Crystal & Symmetry & System & Functional & Result \\
\hline
SnNbTiHf & P4mm & - & DFT-LDA & density of states within about 0.2 eV of the Fermi level 0.695 states/eV per atom; mean Fermi velocity 3.758 10⁵ m/s \\
Pb$_{2}$TiLiO$_{6}$ & R3 & +3% uniaxial strain along [1-100], other dimensions held & BLYP & density of states within about 0.2 eV of the Fermi level 0.294 states/eV per atom \\
BiTeSe$_{3}$ & P2$_{1}$/m & at 2 GPa & DFT (PBEsol) & density of states within about 0.2 eV of the Fermi level 0.352 states/eV per atom \\
Cu4NiCd & P4/mmm & - & HSE06 hybrid DFT & density of states within about 0.2 eV of the Fermi level 0.237 states/eV per atom \\
KNp2Te6 & Immm & +1% biaxial strain in the (001) plane & r2SCAN meta-GGA & density of states within about 0.2 eV of the Fermi level 0.509 states/eV per atom; spin polarisation near the Fermi level 98.79 %; largest spin moment on one atom 3.591 μB; energy relative to the unstrained cell 1.131 meV/atom; mean in-plane stress, positive in tension 0.528 GPa \\
CaPt3Si2 & P6/mmm & - & BLYP & density of states within about 0.2 eV of the Fermi level 0.596 states/eV per atom; shear modulus (Hill average) 23.50 GPa; Young's modulus (Hill average) 66.25 GPa; elastic constant C11 128.8 GPa; elastic constant C12 104.9 GPa; elastic constant C13 109.4 GPa \\
Al$_{4}$CuScGe$_{2}$ & R-3m & +1.2% shear strain between [0001] and [11-20] & HSE06 hybrid DFT & density of states within about 0.2 eV of the Fermi level 0.152 states/eV per atom; energy relative to the unstrained cell 0.497 meV/atom; shear stress 0.739 GPa \\
Mn2CoPb3 & Cmmm & - & AM05 & density of states within about 0.2 eV of the Fermi level 1.007 states/eV per atom; spin polarisation near the Fermi level -21.30 %; largest spin moment on one atom 2.787 μB \\
LaCuPb & P63mc & -0.75% biaxial strain in the (10-10) plane & r2SCAN meta-GGA & density of states within about 0.2 eV of the Fermi level 0.189 states/eV per atom; energy relative to the unstrained cell 0.993 meV/atom; mean in-plane stress, positive in tension -0.842 GPa \\
TaMoIr2Co4 & Cmmm & +1.5% uniaxial strain along [001] & v2-sregTM & density of states within about 0.2 eV of the Fermi level 0.570 states/eV per atom; spin polarisation near the Fermi level 1.70 %; largest spin moment on one atom 0.626 μB \\
Ti$_{3}$SbTe$_{6}$ & R-3 & - & r2SCAN meta-GGA & density of states within about 0.2 eV of the Fermi level 0.778 states/eV per atom \\
Co$_{2}$NiGe$_{2}$ & P4/mbm & at 5 GPa & DFT (PBEsol) & density of states within about 0.2 eV of the Fermi level 0.671 states/eV per atom \\